Calculated properties

[r2SCAN+rVV10] atomic F adsorbed on fluorinated monoclinic HfO2(-111), with 18.3 F per nm², at an adsorbate coverage of 0.76 per square nanometre (remark: not checked against measurements; the surface is metastable, as it has a lower form; a bond of the surface opens): adsorption energy (negative if bound) = -2.05 eV, adsorption energy (against half a free F2 molecule) = -1.19 eV